Simulation summary

crystal; symmetry; case; functional; distance from the Zr atom to its nearest neighbour, C (charge +4) [Å]; displacement of the Zr atom from the lattice site (charge +4) [Å]; distance from the Zr atom to its nearest neighbour, Si (charge +3) [Å]; displacement of the Zr atom from the lattice site (charge +3) [Å]; distance from the Zr atom to its nearest neighbour, Si (charge +2) [Å]; displacement of the Zr atom from the lattice site (charge +2) [Å]
4H-SiC; P6_3mc; Zr_C, at the 2a Wyckoff position with 4 Si nearest neighbours, average distance 1.89 Å; DD-RSH-CAM; 2.34; 1.07; 2.34; 1.03; 2.32; 0.95